Calculated properties

## clean Si(001)-2×1, band of the bend of SiH bonded to C and two Si (the 3rd highest in wavenumber of 3 such; one mode per cell) at the reacting site after the step Si2H6(g) → Si2H5* + H* (at the two atoms of one dimer (bare Si and bare C)), 2.4 nm² cell
PBEsol results
remark: the product may have lower forms
harmonic frequency: 567 cm^-1

## amorphous SiO2 with 4.1 OH per nm², band of the symmetric C-H stretch of CH3 bonded to Si (2 modes per cell) at the reacting site after the step O-H* + SiMe3Cl → O-SiMe2Cl* + CH4, 1.5 nm² cell
rev-vdW-DF2 results
remark: such values missed their lab check in r2SCAN+rVV10; one small patch, and a learned potential made the glass; the product may have lower forms
harmonic vibrational frequency (intensity-weighted average): 2945 cm^-1